Relaxed structures from a DFT study of randomly placed interstitial N atoms in IrAl (Pm-3m); 11.8 per 100 lattice sites, begun on the site that a learned potential chose

They can include metastable forms, forms that only their symmetry keeps from distorting, and reference structures, such as a clean host or a free molecule. Many lattices were held, and may come from another functional. Learned potentials proposed many of the starting structures, and made any amorphous part.

A periodic cell (106 Al, 106 Ir and 25 N atoms), relaxed in PBEsol with the lattice free:
237
Lattice="0.0352 -12.5483 6.0486 3.0481 -6.3352 -12.2009 15.1583 3.1105 3.0583" pbc="T T T"
Al 4.563 -7.943 -10.689
Ir 9.131 -6.522 -9.515
Ir 12.09 -6.355 -9.27
Ir 3.085 -6.279 -9.308
Ir 6.083 -6.336 -9.319
Ir 6.004 -9.364 -9.08
Ir 3.005 -9.335 -9.097
Ir 3 -12.387 -8.917
Al 4.567 -4.779 -7.758
Al 13.746 -4.773 -7.78
Al 4.49 -7.791 -7.702
Al 7.56 -7.758 -7.715
Al 10.517 -5.133 -7.728
Al 16.735 -4.735 -7.654
Al 4.428 -10.858 -7.564
Al 10.885 -7.975 -7.604
Al 7.434 -4.778 -7.627
Al 4.599 -13.969 -7.484
Al 7.64 -10.736 -7.466
N 8.664 -6.206 -7.545
Al 13.778 -7.859 -7.386
Al 16.611 -7.786 -7.387
N 10.52 -3.302 -7.12
Ir 12.445 -3.114 -6.531
Ir 12.268 -6.219 -6.383
Ir 6.063 -16.083 -6.301
Ir 3.039 -6.245 -6.302
Ir 3.045 -3.254 -6.296
Ir 15.312 -3.125 -6.257
Ir 3.144 -15.831 -6.234
N 7.672 -8.842 -6.199
Ir 5.808 -6.319 -6.177
Ir 5.995 -3.231 -6.165
Ir 9.16 -12.516 -6.08
Ir 6.071 -12.061 -6.054
Ir 9.57 -9.518 -6.11
Ir 2.871 -9.38 -6.123
Ir 5.711 -9.318 -6.087
Ir 15.206 -6.156 -6.099
Ir 3.028 -12.511 -6.042
Ir 15.261 -9.556 -6.015
Ir 12.4 -9.482 -5.996
Ir 8.849 -3.187 -5.99
N 5.903 -14.118 -5.861
Ir 12.229 -13.063 -5.849
Ir 9.527 -6.366 -5.735
N 7.571 -6.361 -5.054
Al 7.665 -17.454 -4.759
Al 4.47 -4.736 -4.753
Al 16.76 -1.617 -4.775
Al 13.625 -1.509 -4.849
Al 4.606 -17.369 -4.735
Al 13.76 -7.79 -4.652
N 12.188 -5.155 -4.684
Al 1.498 -4.581 -4.737
Al 16.733 -4.62 -4.657
Al 13.835 -4.401 -4.651
Al 13.897 -14.446 -4.644
Al 10.336 -14.253 -4.576
Al 4.531 -14.073 -4.576
Al 7.445 -13.848 -4.644
Al 13.713 -11.176 -4.63
Al 10.741 -11.066 -4.579
Al 16.781 -11.116 -4.595
Al 4.407 -7.868 -4.621
Al 4.406 -10.897 -4.544
Al 7.697 -10.927 -4.517
Al 7.612 -8.098 -4.483
Al 10.871 -7.959 -4.529
Al 16.561 -7.823 -4.475
Al 7.507 -4.621 -4.549
Al 10.463 -4.545 -4.46
Al 10.495 -1.552 -4.502
N 7.97 -15.625 -4.268
N 12.107 -14.123 -3.965
N 13.446 -2.849 -3.591
Ir 2.994 -6.227 -3.452
N 12.365 -7.66 -3.405
N 6.137 -1.682 -3.381
Ir 12.293 -16.069 -3.331
Ir 6.023 -15.808 -3.222
Ir 15.321 -15.802 -3.185
Ir 3.119 -15.749 -3.232
Ir 15.243 -12.735 -3.185
Ir 15.422 -2.985 -3.183
Ir 3.067 -12.571 -3.088
Ir 6.058 -12.44 -3.061
Ir 15.261 -9.898 -3.083
Ir 2.958 -9.384 -3.056
Ir 5.979 -9.436 -3.073
Ir 9.208 -9.429 -3.136
N 14.985 -7.875 -3.132
Ir 5.89 -6.426 -3.078
Ir 15.186 -5.83 -3.095
Ir 2.997 -3.348 -3.084
Ir 9.093 -12.5 -3.019
Ir 12.205 -9.708 -2.964
Ir 9.234 -6.309 -2.961
Ir 8.911 -3.244 -2.953
Ir 12.124 -12.424 -2.912
Ir 5.927 -3.656 -2.948
Ir 9.434 -15.803 -2.85
Ir 11.665 -2.999 -2.782
Ir 12.153 -5.758 -2.725
Al 4.674 -14.212 -1.688
Al 16.773 -14.179 -1.713
Al 13.774 -14.12 -1.741
Al 1.55 -11.066 -1.656
Al 7.493 -7.762 -1.66
Al 13.654 -7.8 -1.696
Al 10.831 -7.729 -1.664
Al 13.602 -1.617 -1.749
Al 7.548 -14.131 -1.61
Al 16.807 -11.136 -1.634
Al 16.584 -7.89 -1.621
Al 1.536 -7.815 -1.579
Al 4.518 -7.841 -1.581
Al 16.673 -4.639 -1.604
Al 4.544 -1.908 -1.554
Al 7.474 -1.73 -1.646
Al 10.68 -13.981 -1.536
Al 13.716 -11.109 -1.524
Al 4.49 -10.962 -1.466
Al 10.561 -10.956 -1.462
Al 7.592 -10.91 -1.514
N 2.559 -6.171 -1.521
Al 4.363 -4.93 -1.486
Al 7.585 -4.854 -1.502
Al 1.581 -1.975 -1.475
Al 10.478 -1.448 -1.458
N 15.23 0.345 -1.514
Al 10.499 -4.672 -1.35
Al 13.739 -4.619 -1.4
Al 1.332 -4.814 -1.247
Ir 9.147 -9.031 -0.4
Ir 15.155 -3 -0.341
Ir 3.115 -13.004 -0.168
Ir 15.268 -12.629 -0.232
Ir 6.016 -0.46 -0.167
Ir 6.086 -12.56 -0.075
Ir 15.241 -9.551 -0.136
Ir 12.23 -9.422 -0.105
Ir 6.067 -9.323 -0.074
Ir 15.206 -6.374 -0.118
Ir 9.13 -6.23 -0.065
Ir 3.065 -0.157 -0.064
Ir 9.055 -12.816 -0.046
Ir 12.084 -12.526 0.006
Ir 3.016 -8.955 0.017
Ir 6.055 -6.283 0.008
Ir 12.229 -6.308 0.041
Ir 6.057 -3.339 0.006
Ir 9.126 -3.114 0.029
Ir 8.975 -0.085 -0.045
Ir 12.234 -0.077 -0.025
N 3.313 -10.982 0.103
Ir 3.038 -3.233 0.088
Ir 12.168 -3.158 0.077
Ir 3.126 -6.11 0.416
Ir 15.137 -0.254 0.377
N 9.099 -10.837 0.495
Al 1.673 -11.188 1.241
Al 16.732 -11.084 1.313
Al 10.669 -1.452 1.312
Al 1.646 -14.254 1.394
Al 4.644 -14.318 1.448
Al 7.57 -14.136 1.449
Al 13.647 -11.021 1.404
Al 10.921 -7.956 1.409
Al 13.759 -7.959 1.442
Al 7.666 -4.856 1.442
Al 10.656 1.428 1.394
Al 7.518 -10.895 1.536
Al 7.364 -7.843 1.468
Al 13.71 -4.891 1.546
Al 4.503 -1.708 1.468
Al 7.616 -1.742 1.488
Al 7.565 1.523 1.48
Al 13.68 1.471 1.521
Al 10.642 -11 1.562
Al 4.523 -10.855 1.562
N 9.125 -8.479 1.592
Al 4.598 -7.737 1.6
Al 10.629 -4.853 1.565
N 15.148 -3.663 1.641
Al 1.693 -7.562 1.72
Al 4.605 -4.654 1.678
Al 1.5 -4.584 1.716
Al 13.626 -1.775 1.657
Ir 15.232 -12.642 2.562
N 2.855 -10.985 2.696
Ir 9.186 -6.748 2.812
Ir 15.243 -9.554 2.869
Ir 3.212 -12.996 3.013
Ir 12.094 -12.567 2.991
Ir 6.015 -12.273 3.018
Ir 12.19 -9.536 2.995
Ir 6.05 -9.322 3.049
Ir 15.301 -6.63 3.018
Ir 12.226 -6.528 3.041
N 7.841 -3.832 2.961
Ir 9.534 -2.798 2.99
Ir 12.173 0.182 3.015
Ir 15.157 3.075 3.004
Ir 8.99 -12.598 3.065
Ir 6.066 -6.265 3.092
Ir 12.231 -3.585 3.068
Ir 5.934 -3.118 3.071
N 11.432 -1.753 3.073
Ir 3.084 -8.965 3.152
Ir 15.126 -0.021 3.214
Ir 9.084 -9.583 3.301
Ir 3.015 -5.993 3.267
Ir 15.019 -2.893 3.554
N 15.188 -4.943 4.141
Al 1.591 -10.796 4.215
N 1.51 -12.658 4.415
Al 13.728 -11.09 4.414
Al 10.654 -11.113 4.546
Al 4.56 -11.03 4.511
Al 13.759 -7.999 4.518
Al 10.708 -8.013 4.563
Al 7.607 -7.848 4.604
Al 4.454 -7.491 4.626
N 9.203 -5.708 4.566
Al 7.666 -4.732 4.581
Al 10.731 -4.743 4.646
Al 7.471 -10.97 4.668
Al 13.437 -4.884 4.69
Ir 5.806 -9.049 5.867
Ir 9.204 -9.628 6.045
Ir 12.263 -9.591 5.974
Ir 15.101 -9.551 6.063
Ir 12.165 -6.51 6.072
Ir 15.251 -6.074 6.114
N 6.169 -11.009 6.262
Al 13.77 -7.86 7.494

A periodic cell (106 Al, 106 Ir and 25 N atoms), relaxed in PBEsol with the lattice free:
237
Lattice="-3.0309 12.1872 6.0901 3.1091 -6.104 12.2398 15.5985 3.1423 0.0317" pbc="T T T"
Al 10.907 4.767 1.318
Al 1.89 1.617 1.355
N 0.066 2.007 1.424
Al 4.89 1.569 1.504
Al 11.025 1.644 1.489
Al 7.827 1.689 1.608
Al 7.782 4.592 1.678
Al 13.813 4.68 1.66
Ir 9.528 3.142 2.699
N 12.188 4.69 2.698
Ir 3.128 3.075 2.917
Ir 3.48 0.068 2.967
Ir 6.349 0.078 3.026
Ir 9.389 6.171 3.048
Ir 6.053 3.134 3.112
Ir 0.341 6.082 3.131
Ir 3.2 6.168 3.112
Ir 12.49 6.64 3.13
N 1.505 -0.207 3.237
Ir 12.454 2.792 3.333
Ir -0.037 2.988 3.307
Ir 15.13 3.174 3.28
Ir 6.268 6.122 3.255
N 7.913 3.123 3.998
N 14.107 9.315 3.991
Al 1.55 1.386 4.441
Al 11.113 4.89 4.438
Al 4.671 -1.487 4.541
Al 4.764 1.513 4.503
N 10.513 3.151 4.495
Al 1.572 -1.548 4.599
Al 1.611 4.518 4.558
Al 4.649 4.631 4.592
Al 7.734 7.671 4.629
Al 4.73 10.455 4.6
Al 7.806 10.81 4.625
Al 10.97 1.349 4.675
Al 7.89 1.422 4.697
Al 14.07 1.506 4.731
Al 7.874 4.808 4.714
Al 4.756 7.62 4.719
Al 1.624 7.698 4.693
Al 10.644 7.7 4.707
Al -1.59 7.849 4.716
Al 11.09 10.822 4.725
Al 14.015 4.689 4.809
Al 14.079 7.622 4.787
Ir 3.091 2.897 5.677
Ir 3.173 0.049 6.031
Ir 9.497 0.037 6.048
N 9.012 7.672 6.006
Ir 6.158 0.083 6.068
Ir 15.68 0.107 6.14
Ir 6.062 3.044 6.12
Ir 3.134 6.101 6.072
N 1.855 11.223 6.077
Ir -0.135 11.938 6.124
Ir 12.597 0.008 6.168
Ir 0.07 3.015 6.168
Ir 15.672 3.151 6.201
Ir 0.206 6.022 6.15
Ir 6.147 6.001 6.23
Ir 12.526 6.029 6.228
Ir 12.281 8.787 6.233
Ir -0.005 9.081 6.175
Ir 3.234 9.107 6.172
Ir 6.335 9.229 6.178
Ir 9.482 9.619 6.172
N 12.759 10.75 6.186
Ir 3.651 12.258 6.183
Ir 12.666 3.042 6.318
Ir 9.599 5.733 6.292
Ir 6.443 12.294 6.302
Ir 9.53 12.426 6.319
Ir 12.513 12.77 6.294
Ir 9.646 2.979 6.407
Al 1.757 -1.398 7.523
Al 7.788 1.595 7.547
Al 7.795 4.358 7.455
Al 11.02 -1.537 7.607
Al 4.662 -1.447 7.585
Al 14.117 1.505 7.558
Al 1.673 1.615 7.591
Al 4.655 1.561 7.603
N 2.955 3.282 7.628
Al 4.473 4.464 7.565
Al 7.917 7.531 7.584
Al 1.587 7.603 7.632
Al 4.707 7.6 7.644
Al 14.095 10.737 7.624
Al 11.141 10.819 7.64
Al 11.085 1.468 7.65
Al 1.536 4.569 7.674
Al 14.139 7.637 7.683
Al 4.838 10.652 7.678
Al 7.964 10.841 7.693
Al 10.915 13.996 7.669
Al 7.737 -1.491 7.762
Al 11.156 4.48 7.801
Al 14.161 4.613 7.761
Al 10.952 7.558 7.77
Al 1.678 10.588 7.778
Al -1.523 10.763 7.807
Ir 9.411 -0.002 8.783
Ir 9.33 -3.017 9.029
Ir 6.253 -2.983 9.116
Ir 3.294 -2.92 9.075
Ir 6.236 0.035 9.064
Ir 3.234 0.103 9.148
Ir 0.074 9.127 9.134
Ir 3.18 9.151 9.138
Ir 12.592 9.166 9.135
Ir 9.558 9.264 9.082
Ir 6.473 9.409 9.117
Ir 6.401 12.343 9.134
N 14.521 -0.88 9.2
Ir 12.272 -0.109 9.2
Ir 16.018 0.505 9.185
Ir 6.024 2.948 9.187
Ir 9.52 2.92 9.214
Ir 0.055 3.034 9.247
Ir 15.977 3.278 9.236
N 7.699 5.03 9.156
Ir 5.796 5.788 9.155
Ir 9.684 6.018 9.166
Ir -0.019 6.082 9.16
Ir 2.937 6.07 9.19
Ir 12.656 6.109 9.227
N 6.955 7.44 9.213
Ir 9.542 12.218 9.243
Ir 12.529 12.311 9.199
N 14.4 1.99 9.322
Ir 12.445 2.921 9.302
Ir 2.965 2.929 9.579
Al 7.84 1.484 10.437
Al 4.831 10.756 10.375
Al 4.523 7.556 10.495
Al 7.794 -1.474 10.633
Al 17.205 -1.297 10.591
Al 11.063 7.674 10.62
Al 11.087 10.725 10.642
Al 8.023 10.784 10.567
Al 4.818 -4.503 10.668
Al 10.751 -1.468 10.672
Al 4.768 -1.392 10.654
Al 1.815 -1.349 10.744
Al 10.872 1.43 10.668
Al 4.641 1.458 10.697
Al 4.418 4.464 10.722
Al 11.093 4.552 10.74
Al 1.55 7.626 10.667
Al 8.103 7.653 10.663
Al 14.108 7.698 10.737
Al 14.081 10.744 10.664
Al 13.859 -1.603 10.772
N 9.006 -0.045 10.761
Al 8.325 4.484 10.776
Al 1.469 4.571 10.783
Al 14.14 4.595 10.775
Al 1.515 1.525 10.932
Al 14.07 1.5 11.072
Ir 3.291 -2.96 11.961
N 14.113 -0.19 11.976
N 5.479 7.781 12.039
Ir 3.101 -5.874 12.14
Ir 15.658 -2.909 12.123
Ir 5.854 5.823 12.139
Ir 9.598 6.237 12.088
Ir 0.04 9.152 12.125
Ir 2.933 9.231 12.127
Ir 9.548 9.245 12.101
Ir 6.728 9.344 12.063
N 4.825 10.233 12.107
N 7.028 -4.618 12.165
Ir 12.38 -2.993 12.178
Ir 6.297 -2.704 12.17
Ir 16.095 0.27 12.232
N 7.599 1.87 12.236
N 7.226 4.392 12.188
Ir 0.015 6.14 12.215
Ir 2.996 6.072 12.204
Ir 12.548 6.154 12.16
Ir 12.53 9.227 12.161
Ir 9.39 -2.848 12.313
Ir 6.114 0.143 12.3
Ir 12.108 0.065 12.319
Ir 9.666 2.885 12.281
Ir 5.841 2.965 12.258
Ir 12.548 3.062 12.267
Ir 15.607 6.216 12.315
Ir 3.134 0.042 12.357
Ir 3.022 2.988 12.4
Ir 15.66 3.148 12.362
Ir 9.413 0.034 12.694
Al 7.823 7.606 13.546
Al 10.848 7.724 13.588
Al 11.009 10.672 13.617
Al 10.86 4.548 13.673
Al 1.655 4.587 13.744
Al 4.63 7.649 13.708
Al 1.649 7.706 13.667
Al 4.733 -1.502 13.761
Al 7.749 -1.445 13.842
Al 4.566 4.541 13.818
Al 13.965 4.529 13.806
Al 14.034 8.155 13.819
Al 14.17 10.942 13.784
Al 1.575 1.459 13.911
Al 4.66 1.535 13.904
Al 13.959 1.727 13.919
Al 17.336 1.654 13.901
Al 7.864 4.513 13.886
Al 10.963 1.578 13.974
Al 7.869 1.546 14.051
N 14.069 6.356 14.166
Ir 9.275 6.147 14.998
Ir 6.226 6.143 15.08
Ir 12.072 6.169 15.092
Ir 0.412 6.138 15.223
Ir 9.261 9.083 15.217
N 13.971 9.651 15.209
Ir 6.259 3.069 15.343
Ir 9.388 3.093 15.348
Ir 3.218 6.141 15.26
Ir 15.884 6.272 15.278
Ir 12.047 8.981 15.261
Ir 3.208 3.02 15.401
Ir 12.369 3.212 15.354
Ir 15.335 3.257 15.422
Al 4.744 4.62 16.583
N 13.359 6.339 16.622
Al 4.874 7.687 16.63
Al 1.618 4.581 16.783
Al 7.735 7.906 16.757
Al 14.224 7.986 16.776
N 8.346 6.139 16.886
Al 10.875 7.619 16.903

A periodic cell (106 Al, 106 Ir and 25 N atoms), relaxed in PBEsol with the lattice free:
237
Lattice="0.0282 -6.103 12.3467 -9.1832 9.1716 6.1606 -12.315 -9.2032 -3.1393" pbc="T T T"
Ir -12.3 -9.026 -3.014
Al -13.822 -7.483 -1.593
Al -10.726 -7.468 -1.617
N -9.21 -5.463 -1.568
Ir -12.264 -8.745 -0.065
Ir -12.277 -5.953 -0.055
Ir -15.325 -5.995 -0.02
Ir -5.97 -3.096 0.214
Ir -9.231 -6.098 0.334
Ir -8.81 -3.016 0.344
Al -10.87 -1.273 1.261
Al -13.803 -7.526 1.547
Al -13.889 -4.708 1.528
Al -10.829 -7.556 1.6
Al -10.894 -4.691 1.591
Al -16.856 -4.559 1.554
N -13.215 -3.007 1.573
Al -14.027 -1.361 1.57
Al -4.52 1.612 1.581
Al -7.534 -4.723 1.658
N -10.341 -2.958 1.729
Al -4.392 -1.585 1.721
Al -7.443 -1.534 1.797
Al -1.496 -1.429 1.763
Ir -3.102 -3.571 2.921
Ir -12.333 -9.113 3.032
Ir -9.373 -9.123 3.042
Ir -6.051 -6.233 3.029
Ir -18.473 -3.022 3.02
Ir -12.358 -0.054 3.046
Ir -9.669 2.84 3.03
Ir -15.378 -6.063 3.071
Ir -12.391 -6.036 3.132
Ir -9.132 -0.096 3.133
Ir -18.472 0.019 3.076
Ir -15.444 0.002 3.13
Ir -3.01 0.433 3.115
Ir -5.857 3.025 3.125
N -7.825 3.579 3.052
Ir -9.355 -6.092 3.182
Ir -5.983 -3.164 3.161
Ir -8.938 -3.091 3.175
Ir -15.483 -3.009 3.175
N -2.808 -1.593 3.226
Ir -5.975 -0.007 3.234
N -0.143 -1.579 3.282
Ir -12.505 -3.001 3.454
N -11.325 3.073 4.347
Al -13.806 -10.716 4.508
Al -4.544 -4.756 4.502
Al -16.961 -4.57 4.507
Al -10.655 -1.636 4.523
Al -4.419 -1.523 4.543
Al -13.817 1.548 4.533
Al -7.636 4.725 4.544
Al -10.747 -10.625 4.646
Al -13.889 -7.669 4.566
Al -7.757 -7.66 4.574
Al -10.899 -7.644 4.593
Al -7.555 -4.664 4.578
Al -10.854 -4.508 4.615
Al -7.512 -1.588 4.638
Al -17.064 -1.498 4.592
Al -1.49 -1.391 4.618
Al -10.674 1.229 4.594
Al -7.554 1.394 4.614
Al -17.025 1.613 4.553
Al -13.82 4.553 4.641
Al -10.758 4.85 4.567
Al -13.961 -4.564 4.677
Al -20.011 -1.41 4.667
Al -4.514 1.579 4.694
Al -13.912 -1.397 4.828
N -1.414 -3.09 5.332
N -9.184 4.62 5.572
N -7.696 -6.139 5.766
Ir -15.412 -9.258 6.041
Ir -5.7 -6.312 6.035
Ir -18.494 -3.096 6.038
Ir -3.295 -3.127 6.025
Ir -6.087 3.035 6.016
Ir -12.387 -9.186 6.077
Ir -9.363 -9.116 6.066
Ir -15.49 -6.185 6.069
Ir -12.515 -6.153 6.128
Ir -9.666 -6.121 6.15
Ir -9.169 -3.144 6.098
Ir -6.085 -3.128 6.129
Ir -15.535 -2.997 6.144
Ir -9.023 -0.181 6.098
Ir -11.89 -0.133 6.105
Ir -15.788 0.042 6.086
Ir -18.597 0.098 6.133
Ir -9.097 2.653 6.087
Ir -15.344 2.948 6.117
Ir -12.212 -12.153 6.219
Ir -12.287 -3.008 6.247
Ir -5.995 -0.077 6.161
Ir -3.008 0.059 6.153
Ir -12.2 6.082 6.232
Ir -12.123 2.826 6.254
Ir -9.238 6.512 6.346
N -13.846 -0.192 6.588
Al -17.137 -4.759 7.38
Al -7.554 -4.671 7.369
Al -13.957 -4.505 7.375
Al -7.633 4.478 7.397
Al -14.008 -7.777 7.516
Al -7.765 -7.625 7.51
Al -4.48 -4.683 7.547
Al -10.835 -4.505 7.549
Al -10.815 -10.651 7.63
Al -16.978 -7.779 7.58
Al -10.98 -7.676 7.648
Al -10.546 -1.627 7.64
Al -7.614 -1.611 7.608
Al -20.069 -1.516 7.583
Al -17.087 -1.473 7.608
Al -7.582 1.326 7.585
Al -4.562 1.464 7.629
Al -13.733 4.347 7.578
Al -10.643 4.423 7.552
Al -13.845 -10.716 7.674
N -2.808 -5.58 7.731
Al -1.382 -4.342 7.724
Al -4.53 -1.626 7.664
Al -13.767 1.397 7.658
Al -10.534 1.372 7.661
Al -13.814 -1.604 7.819
Al -16.977 1.546 7.779
Ir -6.095 -6.293 8.821
Ir -6.121 2.959 8.828
Ir -9.175 -12.277 8.89
Ir -9.07 -9.412 8.862
Ir -8.933 -5.727 9.022
Ir -11.992 -0.099 8.979
Ir -9.03 2.918 8.955
Ir -8.99 5.651 8.994
Ir -15.496 -9.298 9.111
Ir -12.483 -9.255 9.095
N -9.75 -7.523 9.083
Ir -15.548 -6.442 9.141
N -14.24 -4.809 9.138
Ir -6.31 -3.059 9.143
Ir -12.159 2.816 9.091
Ir -12.267 -12.175 9.204
Ir -12.773 -6.408 9.15
N -11.125 -5.193 9.245
N -16.793 -4.411 9.155
Ir -9.112 -2.991 9.194
Ir -18.393 -2.914 9.24
Ir -12.1 -2.932 9.235
Ir -15.516 -2.767 9.18
Ir -9.036 -0.111 9.194
Ir -6.072 -0.056 9.206
Ir -15.528 0.058 9.201
Ir -6.13 -9.198 9.255
N -4.51 -3.992 9.307
Ir -2.755 -2.984 9.316
Ir -21.172 -2.992 9.402
Ir -18.534 -6.387 9.661
Ir -3.054 -6.131 9.664
Al -10.941 -7.589 10.518
Al -10.81 -10.631 10.639
Al -13.683 1.395 10.603
Al -10.602 1.455 10.614
Al -10.526 4.411 10.595
Al -13.893 -10.716 10.69
N -8.069 -8.984 10.667
Al -14.064 -7.762 10.731
Al -13.847 -1.571 10.701
Al -7.522 1.522 10.667
Al -16.896 -7.766 10.817
Al -7.599 -7.206 10.752
N -6.229 -5.814 10.787
Al -7.637 -4.513 10.82
Al -10.674 -1.607 10.767
Al -7.577 -1.622 10.767
Al -4.652 -1.617 10.751
Al -16.965 -1.424 10.778
N -6.457 3.209 10.846
Al -7.64 4.69 10.836
Al -7.496 -10.762 10.878
Al -19.884 -4.572 10.922
Al -10.64 -4.582 10.925
Al -13.92 -4.53 10.902
Al -1.468 -4.536 10.948
N -12.679 -0.136 10.912
Al -4.569 -7.671 10.971
Al -16.99 -4.67 10.971
Al -4.666 -4.687 11.048
N -10.472 -9.054 11.531
N -9.078 1.589 11.712
N -10.668 -6.261 11.818
Ir -12.066 2.996 11.947
Ir -12.52 -9.15 12.02
Ir -12.32 -3.136 12.205
Ir -18.39 -3.033 12.233
Ir -15.376 -3.043 12.243
Ir -9.078 -0.341 12.233
Ir -15.407 -9.179 12.304
Ir -15.501 -6.153 12.308
Ir -12.695 -6.176 12.264
Ir -3.074 -3.022 12.34
Ir -15.442 -0.027 12.271
Ir -9.117 -3.231 12.384
Ir -6.077 -3.066 12.442
Ir -6.142 -0.066 12.359
Ir -18.454 -6.191 12.453
Ir -2.983 -6.051 12.535
Ir -9.083 3.381 12.542
Ir -8.765 -6.116 12.657
Ir -11.828 0.082 12.728
Ir -5.946 -6.196 12.801
Al -10.732 -1.81 13.701
Al -16.779 -1.585 13.701
Al -10.847 -4.712 13.752
Al -19.955 -4.58 13.846
Al -16.884 -4.641 13.831
Al -13.95 -4.633 13.821
Al -7.644 -1.512 13.842
Al -13.835 -1.449 13.783
Al -13.752 1.341 13.794
Al -16.909 -7.637 13.908
Al -4.541 -1.513 13.883
Al -10.786 2.038 13.902
Al -7.552 -4.496 14.084
Al -7.759 1.436 14.138
Ir -9.801 0.089 14.893
Ir -12.456 -3.101 15.076
Ir -15.387 -3.078 15.349
Ir -5.879 -0.027 15.45
Ir -12.423 0.007 15.515
Ir -9.194 3.186 15.574
N -7.94 0.18 15.789
Al -7.739 1.612 17.048
Al -10.692 1.584 17.059
